Computed values

crystal	symmetry	system	theory	remark	result
NH3 adsorbed on Mo(110) with a precoverage of 2.7 CH2CHCH2 nm⁻²	-	lateral cell area: 1.12 nm²	rev-vdW-DF2	-	shortest N–Mo bond length between adsorbate and surface 2.31 angstrom; d_max(N-H) within the adsorbate 1.03 angstrom
gas-phase dissociative ionization e⁻ + Ru(C6H6)(C4H6) → Ru(C6H6)⁺ + 1,3-C4H6 + 2 e⁻	-	ligand: butadiene	B2GP-PLYP-D3(BJ)//ωB97X-D3(BJ)	not checked against measurements	thermochemical threshold at 0 K 10.27 eV
inward diffusion of C at the Ir(100) surface	-	1.7 C atoms/nm², from its most stable site up to 2.15 Å deep to that 2.15 to 4.3 Å deep	RPBE on rescaled rev-vdW-DF2 geometries	the real surface reconstructs, unlike this one	overall activation energy (no ZPE) 1.73 eV
α-quartz silica	P3_221	N atom occupying an O lattice site (N_O), spin state with total moment 1 μB for defect charge 0 and 0 μB for defect charge -1	DFT-r2SCAN	such energies were too low in their lab check	E_em for electron capture at q = 0 (vertical, if radiative) 2.41 eV; vertical photoionisation energy for electron release from charge state -1 4.94 eV; classical (Franck-Condon) emission energy for radiative hole capture at charge -1 1.67 eV; vertical valence-band-to-defect transition energy, initial charge 0 4.20 eV